DFT results

Na₂MgPb (#194) by HSE06 + SOC -> Seebeck coefficient at zero doping and T = 600 K -6 μV K⁻¹
Cu₂ZnGeSe₂S₂ (#42) by r²SCAN + SOC (remark: The undoped crystal's own electrons and holes change the coefficient by 10 μV/K or more up to 10¹⁸ per cm³ at 600 K and up to 10¹⁹ at 900 K, and the second set's often at heavier doping and lower temperature too. Those values, of which some even have their sign reversed, hang on the gap, and on giving electrons and holes the same relaxation time. r2SCAN usually makes a gap too narrow. HSE06 gives these bands a gap of 1.13 eV) -> intrinsic S_aa(300 K) -147 μV K⁻¹
BiTe₂ (#12) by HSE06 + SOC -> zero-doping Seebeck coefficient at 300 K in the third most conductive principal direction -9 μV K⁻¹
sulvanite-type Cu₃VSe₄ by HSE06 + SOC -> Seebeck coefficient at zero doping and T = 900 K 679 μV K⁻¹
Ca₄SbAsO (#107) by r²SCAN + SOC -> intrinsic S_aa(600 K) -317 μV K⁻¹, intrinsic S_cc(600 K) -182 μV K⁻¹
Ba₃Te₂S (#164) by HSE06 + SOC -> Seebeck coefficient at zero doping and T = 900 K -568 μV K⁻¹
ZrI₂ (#31) by HSE06 + SOC -> Seebeck coefficient at zero doping and T = 300 K -23 μV K⁻¹, Seebeck coefficient at zero doping and T = 600 K -58 μV K⁻¹
TlHoSe₂ (#166) by HSE06 -> intrinsic S_aa(900 K) 105 μV K⁻¹, intrinsic S_cc(900 K) 693 μV K⁻¹